Simulation summary

CrNiF₆ [#148], -1% isotropic strain within the (0001) plane by LDA+U => largest spin moment on one atom 1.918 μB
alpha-TeVO₄, +0.5% isotropic strain within the (100) plane by HSEsol => largest spin moment on one atom 1.026 μB
Ba₃NiO₄ [#167], [0001] axis strained uniaxially by -1% by r2SCAN => largest spin moment on one atom 1.368 μB, energy relative to the unstrained cell 0.615 meV/atom, uniaxial stress, positive in tension -0.859 GPa
BaMoV₂O₈ [#164] by TASK => largest spin moment on one atom 1.505 μB
Rb2ReCl6 [Fm-3m], on the lattice of K2ReCl6 by PBEsol => largest spin moment on one atom 2.284 μB, median energy of the optical transitions 8.200 eV
C₁₄H₁₂CoN₂O₁₀ [#2], pressure: 4 GPa by LC-ωPBE => largest spin moment on one atom 2.680 μB
Cu₂MnSiS₃Se [#8], pressure: 2.5 GPa by r²SCAN0 => largest spin moment on one atom 4.510 μB
MnMoIr₆ [#187], 120° spiral magnetic order by rev-vdW-DF2 => largest spin moment on one atom 2.465 μB, energy relative to the parallel start 82.32 meV per Mn atom
NaFeCr2O8 [C2/m] by r2SCAN => largest spin moment on one atom 4.046 μB
CuFeBr₂I₂ [#1], +2% isotropic strain within the (010) plane by SCAN0 => largest spin moment on one atom 3.979 μB
Sr₂CoZnO₂S₂ [#156] by B3PW91 => largest spin moment on one atom 2.554 μB, median energy of the optical transitions 9.721 eV
NaCrTe2 [R-3m], on the lattice of AgCrTe2 by HSE06 => largest spin moment on one atom 3.358 μB
CsAuMnTe₂ [#67], parallel (FM) spin order by r2SCAN => largest spin moment on one atom 4.399 μB
PbCoS₂ [#129], spin-polarized, FM by AM05 (remark: doubtful) => largest spin moment on one atom 0.009 μB
Mg₂NiO₃ [#71] by TM => largest spin moment on one atom 1.547 μB
CuSnO₂ [#12], under biaxial strain of -4.5% in the (010) plane, other dimensions fixed by r²SCAN+D3(BJ) => largest spin moment on one atom 0.612 μB, mean in-plane stress, positive in tension -6.528 GPa
nickelous oxide [#225], under biaxial strain of +1.6% in the (001) plane, other dimensions fixed by r2SCAN (remark: not the ground state) => largest spin moment on one atom 1.697 μB, energy relative to the unstrained cell 6.838 meV/atom, mean in-plane stress, positive in tension 7.457 GPa [experimental value: unstrained NiO (Fm-3m): ordered moment = 2 μB (for Ni, bulk)]
BaSrMn4O6 [C2/m] by HSE06 => largest spin moment on one atom 4.492 μB
Sr₄CuO₅ [#87] by r2SCAN => largest spin moment on one atom 0.598 μB
C₁₀H₂₂MnN₄O₁₆P₄ [#2] by mBJ => largest spin moment on one atom 4.610 μB
Cs₂LiCrBr₆ [#164], parallel (FM) spin order by PBEsol => largest spin moment on one atom 2.883 μB
MgFeCl6 [R-3], spins alternating (10-11) planes by HSE06 => largest spin moment on one atom 2.278 μB
CrAlF6 [P4/mmm], P4/mmm order with 67% unlike pairs by r2SCAN => largest spin moment on one atom 2.506 μB, energy relative to the Fm-3m order 10.23 meV/atom
AuFeClBr3 [P1] by rev-vdW-DF2 => largest spin moment on one atom 3.599 μB